compound  symmetry  theory  result
Ti2O  Pnnm  r2SCAN  phonon-limited resistivity at 300 K along the best direction in r2SCAN 21.12 μΩ cm; ratio of the highest to the lowest resistivity by direction in r2SCAN 1.79; phonon-limited resistivity at 77 K by Ziman's formula in r2SCAN 1.69 μΩ cm; rise of the phonon-limited resistivity with temperature at 300 K in r2SCAN 0.43 % per K; Drude lifetime of the electrons at 300 K in r2SCAN 24.4 fs; plasma energy in r2SCAN 2.81 eV
Mg2Rh4TlSn  P4/mmm  r2SCAN  phonon-limited resistivity at 300 K along the best direction in r2SCAN 4.45 μΩ cm; ratio of the highest to the lowest resistivity by direction in r2SCAN 1.02; phonon-limited resistivity at 77 K by Ziman's formula in r2SCAN 0.72 μΩ cm; rise of the phonon-limited resistivity with temperature at 300 K in r2SCAN 0.36 % per K; Drude lifetime of the electrons at 300 K 57.9 fs; plasma energy in r2SCAN 4.33 eV
InMg2Y  P4/mmm  r2SCAN  phonon-limited resistivity at 300 K along the best direction in r2SCAN 14.05 μΩ cm; ratio of the highest to the lowest resistivity by direction in r2SCAN 1.44; phonon-limited resistivity at 77 K by Ziman's formula in r2SCAN 2.78 μΩ cm; rise of the phonon-limited resistivity with temperature at 300 K in r2SCAN 0.35 % per K; Drude lifetime of the electrons at 300 K in r2SCAN 13.1 fs; plasma energy in r2SCAN 4.89 eV
D023 HfAl3  I4/mmm  r2SCAN  phonon-limited resistivity at 300 K along the best direction in r2SCAN 9.18 μΩ cm; ratio of the highest to the lowest resistivity by direction in r2SCAN 2.05; phonon-limited resistivity at 77 K by Ziman's formula in r2SCAN 1.20 μΩ cm; rise of the phonon-limited resistivity with temperature at 300 K in r2SCAN 0.393 % per K; Drude lifetime of the electrons at 300 K in r2SCAN 20.2 fs; plasma energy in r2SCAN 4.68 eV
HfLuC2  R-3m  r2SCAN  phonon-limited resistivity at 300 K along the best direction in r2SCAN 8.78 μΩ cm; ratio of the highest to the lowest resistivity by direction in r2SCAN 1.02; phonon-limited resistivity at 77 K by Ziman's formula in r2SCAN 0.55 μΩ cm; rise of the phonon-limited resistivity with temperature at 300 K in r2SCAN 0.495 % per K; Drude lifetime of the electrons at 300 K in r2SCAN 14.0 fs; plasma energy in r2SCAN 6.28 eV
Ga3Ni2  P-3m1  r2SCAN  phonon-limited resistivity at 300 K along the best direction in r2SCAN 6.28 μΩ cm; ratio of the highest to the lowest resistivity by direction in r2SCAN 1.47; phonon-limited resistivity at 77 K by Ziman's formula in r2SCAN 0.96 μΩ cm; rise of the phonon-limited resistivity with temperature at 300 K in r2SCAN 0.369 % per K; Drude lifetime of the electrons at 300 K in r2SCAN 22.8 fs; plasma energy in r2SCAN 5.53 eV
rock salt ThGe  -  r2SCAN  phonon-limited resistivity at 300 K along the best direction in r2SCAN 37.28 μΩ cm; ratio of the highest to the lowest resistivity by direction in r2SCAN 1; phonon-limited resistivity at 77 K by Ziman's formula in r2SCAN 6.06 μΩ cm; rise of the phonon-limited resistivity with temperature at 300 K in r2SCAN 0.36 % per K; Drude lifetime of the electrons at 300 K 55.7 fs; plasma energy in r2SCAN 1.54 eV
PdMgLa  P-62m  r2SCAN  phonon-limited resistivity at 300 K along the best direction in r2SCAN 48.49 μΩ cm
InNi3N  Pm-3m  r2SCAN  phonon-limited resistivity at 300 K along the best direction in r2SCAN 25.37 μΩ cm
PdRhMg2  Fm-3m  r2SCAN  phonon-limited resistivity at 300 K along the best direction in r2SCAN 3.85 μΩ cm; ratio of the highest to the lowest resistivity by direction in r2SCAN 1; phonon-limited resistivity at 77 K by Ziman's formula in r2SCAN 0.62 μΩ cm; rise of the phonon-limited resistivity with temperature at 300 K in r2SCAN 0.365 % per K; Drude lifetime of the electrons at 300 K in r2SCAN 39.0 fs; plasma energy in r2SCAN 5.71 eV
SrH  P4/nmm  r2SCAN  phonon-limited resistivity at 300 K along the best direction in r2SCAN 9.79 μΩ cm; ratio of the highest to the lowest resistivity by direction in r2SCAN 3.09; phonon-limited resistivity at 77 K by Ziman's formula in r2SCAN 2.26 μΩ cm; rise of the phonon-limited resistivity with temperature at 300 K in r2SCAN 0.435 % per K; Drude lifetime of the electrons at 300 K in r2SCAN 38.0 fs; plasma energy in r2SCAN 3.19 eV
Sc4N3S  C2/m  r2SCAN  phonon-limited resistivity at 300 K along the best direction in r2SCAN 17.56 μΩ cm; ratio of the highest to the lowest resistivity by direction in r2SCAN 1.23; phonon-limited resistivity at 77 K by Ziman's formula in r2SCAN 1.26 μΩ cm; rise of the phonon-limited resistivity with temperature at 300 K in r2SCAN 0.46 % per K; Drude lifetime of the electrons at 300 K in r2SCAN 14.4 fs; plasma energy in r2SCAN 4.23 eV